Relaxed structures from a DFT study of Fe on Hf's site in HfSiO4 (I41/amd)

They can include metastable forms, forms that only their symmetry keeps from distorting, and reference structures, such as a clean host or a free molecule. Many lattices were held, and may come from another functional. Learned potentials proposed many of the starting structures, and made any amorphous part.

A supercell with the defect (1 Fe, 29 Hf, 120 O and 30 Si atoms, charge -1, net moment 5 μB), relaxed in HSE06:
180
Lattice="9.8718 3.2906 8.9562 3.2906 -9.8718 -8.9562 -3.2906 9.8718 -8.9562" pbc="T T T"
O 0 0.404 -16.698
Si 0 1.645 -15.674
O 1.218 -1.657 -15.251
O 1.21 1.645 -14.573
Hf 3.281 1.642 -14.182
O 3.291 -0.438 -13.765
O 0.003 3.728 -13.095
Si 3.289 -1.654 -12.685
Hf 0 1.645 -12.692
O 2.08 -4.962 -12.278
O 2.078 1.64 -12.27
O 4.504 1.635 -12.275
O 2.074 -1.655 -11.605
O 4.503 -1.654 -11.604
Si 3.292 -4.991 -11.186
Si 3.293 1.634 -11.191
Hf 0.01 4.938 -11.197
O -0.003 0.43 -10.782
O 6.582 0.429 -10.783
O 0.003 2.86 -10.782
O 6.576 2.852 -10.789
O 3.292 -6.189 -10.094
O 3.29 -3.752 -10.125
O 3.291 0.418 -10.111
O 3.296 2.85 -10.112
Fe 3.291 -8.226 -9.701
Hf 3.286 -1.674 -9.702
Si 0 1.645 -9.702
Si 6.581 1.644 -9.703
Hf 3.319 4.931 -9.703
O 1.204 -1.651 -9.294
O 5.368 -1.651 -9.291
O -1.204 4.942 -9.294
O 1.227 4.936 -9.294
O 5.397 4.936 -9.28
O 5.374 -4.931 -8.618
O 1.215 1.643 -8.623
O 5.366 1.643 -8.623
O 7.788 1.641 -8.617
O -1.206 8.221 -8.617
Hf 3.291 -4.984 -8.224
Si 6.581 -1.646 -8.209
Hf 3.292 1.635 -8.209
Si 0.012 4.939 -8.214
Si 6.636 4.937 -8.219
O 3.288 -2.872 -7.809
O 3.288 -0.444 -7.799
O 3.3 3.72 -7.8
O 3.299 6.148 -7.801
O 3.291 -6.986 -7.742
O 6.586 -2.859 -7.127
O 6.576 -0.432 -7.127
O 0.005 3.723 -7.135
O 6.607 3.725 -7.127
O 0.01 6.149 -7.13
O 6.606 6.149 -7.127
Hf 6.577 -4.94 -6.717
Si 3.289 -1.663 -6.723
Hf 0 1.645 -6.713
Hf 6.586 1.649 -6.717
Si 3.299 4.934 -6.719
Hf -0.007 8.226 -6.717
O 2.072 -4.924 -6.295
O 4.511 -4.925 -6.295
O 2.082 1.643 -6.31
O 4.506 1.643 -6.311
O 8.651 1.633 -6.295
O 2.077 8.226 -6.306
O 4.504 8.227 -6.306
O 2.075 -1.656 -5.64
O 4.504 -1.658 -5.64
O 8.659 -1.632 -5.64
O 2.083 4.936 -5.64
O 4.512 4.939 -5.639
O 8.662 4.936 -5.616
Si 3.292 -4.932 -5.224
Hf 6.581 -1.645 -5.224
Si 3.294 1.643 -5.225
Si 9.87 1.641 -5.224
Hf 0.003 4.926 -5.223
Hf 6.591 4.939 -5.226
Si 3.291 8.227 -5.224
O 6.592 -6.151 -4.809
O 6.594 -3.723 -4.809
O -0.001 0.436 -4.832
O 6.568 0.433 -4.809
O 0.001 2.855 -4.832
O 6.57 2.861 -4.809
O 0.003 7.005 -4.81
O 6.581 7.019 -4.809
O 9.86 -3.715 -4.154
O 3.301 0.425 -4.153
O 3.302 2.863 -4.154
O 3.293 -3.721 -4.137
O 9.87 0.43 -4.137
O 9.869 2.854 -4.139
O 3.291 7.013 -4.143
O 3.29 9.44 -4.143
Si 6.599 -4.938 -3.726
Hf 3.286 -1.641 -3.732
Hf 9.876 -1.65 -3.732
Si 0 1.645 -3.73
Si 6.563 1.647 -3.726
Hf 3.29 4.929 -3.732
Si 6.583 8.235 -3.729
O 5.368 -1.65 -3.322
O 1.211 -1.619 -3.322
O 7.794 -1.64 -3.322
O 1.213 4.911 -3.322
O 5.368 4.946 -3.319
O 7.794 4.941 -3.313
O 1.241 1.645 -2.707
O 5.38 -4.938 -2.65
O 7.808 -4.939 -2.64
O 5.354 1.648 -2.64
O 7.782 1.648 -2.649
O 5.369 8.235 -2.648
O 7.798 8.236 -2.648
Hf 9.92 -4.936 -2.226
Si 6.581 -1.645 -2.24
Hf 3.242 1.645 -2.226
Hf 9.861 1.644 -2.24
Si 6.578 4.947 -2.235
Hf 3.291 8.226 -2.239
O 3.293 -2.86 -1.826
O 9.867 -2.853 -1.832
O 3.296 -0.438 -1.831
O 9.869 -0.43 -1.826
O 3.296 3.729 -1.832
O 3.29 6.153 -1.827
O 6.586 -2.859 -1.158
O 6.576 -0.432 -1.158
O 6.575 3.731 -1.155
O 6.581 6.163 -1.155
O 6.581 10.333 -1.169
Si 3.292 -1.645 -0.746
Si 9.87 -1.645 -0.746
Hf 6.553 1.65 -0.747
Si 3.291 4.937 -0.747
Hf 6.586 8.255 -0.745
O 11.125 -4.935 -0.355
O 2.037 1.644 -0.355
O 4.475 1.645 -0.324
O 8.645 1.645 -0.337
O 4.504 8.231 -0.335
O 4.507 -1.645 0.334
O 8.655 -1.646 0.334
O 11.078 -1.64 0.339
O 4.505 4.938 0.334
O 8.657 4.938 0.333
Hf 6.581 -1.645 0.746
Si 3.236 1.644 0.737
Si 9.86 1.643 0.743
Hf 6.58 4.946 0.747
Hf 6.581 11.565 0.733
O 6.584 9.453 1.147
O 6.572 0.433 1.155
O 6.571 2.862 1.155
O 6.584 7.025 1.157
O 3.265 0.432 1.829
O 9.862 0.432 1.827
O 3.264 2.856 1.829
O 9.867 2.858 1.821
Hf 9.879 -1.645 2.239
Si 6.573 1.647 2.237
Si 6.583 8.244 2.233
O 5.366 4.938 2.644
O 7.79 4.939 2.646
O 5.36 1.642 3.317
O 7.789 1.645 3.316
O 7.797 8.237 3.316
Hf 9.869 1.655 3.733
Si 6.577 4.938 3.731
O 9.869 -0.424 4.146
O 6.569 3.718 4.802
Hf 6.581 1.652 5.224
O 8.659 1.671 5.634
O 8.63 4.936 6.249
Si 9.871 1.7 6.726
O 9.871 2.899 7.818
